DFT results

crystal; symmetry; case; method; remark; net spin within the atom's Voronoi cell [electrons]
4H-CSi; #186; Si self-interstitial, 4H polytype, charge -1, spin 1/2, about C1 symmetry, nucleus: Si with 2 C at 1.84 to 1.87 Å and 4 Si at 2.04 to 2.55 Å, part of the defect, 2.04 Å from the atom with the most spin; DD-PBE0 on HSE06 geometries; this charge is never the stable one; 0.027